Simulation summary

According to r²SCAN+rVV10, Cs2SnO2 (P212121) has an electron band mass of 1.70 m₀.

According to r²SCAN+rVV10, (NH4)2S2O5 (Pnma) has an electron band mass of 3.90 m₀.

At the DFT-r2SCAN level, Ba$_{3}$LaInO$_{6}$ (#167) shows an electron band mass of 0.77 m₀.

At the r²SCAN+rVV10 level, Te$_{2}$SO$_{7}$ (#31) shows an electron band mass of 1.80 m₀.

At the DFT-r2SCAN level, K$_{2}$Ni$_{2}$ZrS$_{4}$ (#2) shows an electron band mass of 0.59 m₀.

According to r²SCAN+rVV10, Cu2CeCs2Se4 (No. 12) has an electron band mass of 21.00 m₀.

According to DFT-r2SCAN, LiPoO$_{2}$Br (#11) has an electron band mass of 1.10 m₀.

At the r²SCAN+U level, cubic Cr$_{3}$B$_{7}$O$_{13}$Br shows an electron band mass of 30.00 m₀.

According to r²SCAN+rVV10, BaCaPI (#160) has an electron band mass of 0.49 m₀.

At the r²SCAN+U level, Na2Ni(PO4)F (P21/c) shows an electron band mass of 49.00 m₀.

At the DFT-r2SCAN level, YMgGaS4 (Imma) shows an electron band mass of 0.24 m₀.

According to r²SCAN+rVV10, AcAgSeS (#166) has an electron band mass of 0.35 m₀.

At the DFT-r2SCAN level, BaCaAlF$_{7}$ (#13) shows an electron band mass of 0.55 m₀.

At the DFT-r2SCAN level, Cs$_{2}$PbHgF$_{6}$ (#225) shows an electron band mass of 0.64 m₀.

At the r²SCAN+rVV10 level, La9Sb16Br3 (P63/m) shows an electron band mass of 0.70 m₀.

According to r²SCAN+rVV10, Si2O3Cl2 (R-3) has an electron band mass of 0.62 m₀.

According to r²SCAN+rVV10, KMgInCl$_{6}$ (#163) has an electron band mass of 1.00 m₀.

At the DFT-r2SCAN level, RbKGa$_{2}$H$_{8}$ (#148) shows an electron band mass of 0.70 m₀.

According to DFT-r2SCAN, Pb$_{2}$O(SeO$_{4}$) (#12) has an electron band mass of 0.59 m₀.

At the DFT-r2SCAN level, tantala (#5) shows an electron band mass of 1.20 m₀.

According to r²SCAN+U, holmium manganite (#62) has an electron band mass of 1.60 m₀.

At the DFT-r2SCAN level, K$_{3}$Y$_{3}$TcO$_{8}$ (#166) shows an electron band mass of 5.40 m₀.

According to r²SCAN+U+rVV10, WMo$_{2}$O$_{8}$ (#12) has an electron band mass of 2.60 m₀.

At the r²SCAN+rVV10 level, C6H10ClN3 (C2/c) shows an electron band mass of 9.80 m₀.